Simulation summary

Within DFT (r2SCAN), a neutral platinum-site vacancy in Sr2Pt2In [C2/c, monoclinic] (at the Pt-rich extreme) is found to have a unrelaxed formation energy of 2.19 eV and a change of net moment of 0.0 μB.
Within DFT (r2SCAN), a neutral boron-site vacancy in wurtzite boron monophosphide (at the B-rich extreme) is found to have a unrelaxed formation energy of 4.46 eV.
Within DFT (r2SCAN), a neutral Ga vacancy in Zn9Ga2Al [P4/mmm] (Ga-rich) (remark: ends as Zn on Ga's site beside a vacancy of Zn) is found to have a unrelaxed formation energy of 0.59 eV.
Within DFT (r2SCAN), a neutral sulfur-site vacancy in wurtzite zinc monosulfide [P63mc, hexagonal] (at the S-rich extreme) is found to have a unrelaxed formation energy of 4.60 eV and a change of net moment of 0.0 μB.
A neutral titanium-site vacancy in Ti2GaC MAX phase [P63/mmc, hexagonal] (at the Ti-rich extreme) was studied in DFT (r2SCAN), where its unrelaxed formation energy equals 5.82 eV and its change of net moment equals 0.0 μB.
Within r2SCAN+rVV10, a neutral chlorine-site vacancy in Cs5U2S4ICl8 [Immm, orthorhombic] (lattice site 8l, (x, y, z) = (0, 0.24, 0.14), chlorine-rich environment) is found to have a unrelaxed formation energy of 3.62 eV.
A neutral scandium-site vacancy in orthorhombic Sr2ScGaO5 (at the Sc-rich extreme) was studied in DFT (r2SCAN), where its unrelaxed formation energy equals 14.96 eV and its change of net moment equals 1 μB.
Within DFT (r2SCAN), a neutral arsenic-site vacancy in beta-V4As3 (under As-rich conditions, 4i site with fractional coordinates 0.36, 0, 0.02) is found to have a unrelaxed formation energy of 3.47 eV and a change of net moment of 0.7 μB.
Within DFT (r2SCAN), a neutral scandium-site vacancy in Sc2W3Si4 [Pnma, orthorhombic] (at the Sc-rich extreme) is found to have a unrelaxed formation energy of 3.62 eV and a change of net moment of 0.0 μB.
Within r2SCAN+rVV10, a neutral selenium-site vacancy in ordered Cd0.5Zn0.5Se [R3m, rhombohedral] (Wyckoff 3a, (x, y, z) = (0, 0, 0.62), Se-rich chemical potentials) is found to have a unrelaxed formation energy of 3.83 eV and a change of net moment of 0.0 μB.
Within DFT (r2SCAN), a neutral nitrogen-site vacancy in YAl7N8 [Cm, monoclinic] (Wyck. 4b, frac. coords. 0.03 0.27 0.2, N-rich environment) is found to have a unrelaxed formation energy of 5.13 eV and a change of net moment of 1 μB.
Within DFT (r2SCAN), a neutral Te vacancy in NaCuTe [P4/nmm] (Te-rich) is found to have a unrelaxed formation energy of 3.60 eV and a change of net moment of 0.0 μB.